formula	case	functional	remark	thermodynamic transition level ε(+1/-1) relative to the valence band maximum of amorphous Si3N4 [eV]
V_N+S near the SiO2-on-Si3N4 interface	1.1 Å into the a-SiO2 from interface 1	HSE06 hybrid DFT	one site in one model; this method missed its lab check	2.67